According to DFT (r2SCAN), Hf$_3$SnO$_8$ (P2, no. 3) has a calculated smallest valence-to-conduction band gap at the same k-point of 4.528 eV. According to DFT (r2SCAN), W$_3$Rh$_2$Pt (P4/mmm, no. 123) has a density of states N(E) averaged over approximately E$_F$ ± 0.2 eV of 0.470 states/eV per atom, an orientationally averaged unscreened plasma frequency of 5.808 eV, an in-plane Drude plasma frequency of 6.392 eV, a (ρλ)_avg over directions of 11.37 10⁻¹⁶ Ω m², a product of resistivity and electron mean free path in the ab plane of 9.515 10⁻¹⁶ Ω m² and a (ρλ)_c of 18.64 10⁻¹⁶ Ω m². At the HSE06+BSE level, NaGaS$_2$ (I$\bar{4}$2d, no. 122) shows a RI at 589 nm (incl. excitons) of 2.376. At the DFT (r2SCAN) level, BaMg2O3 (Immm) shows a V/N of 13 Å³/atom.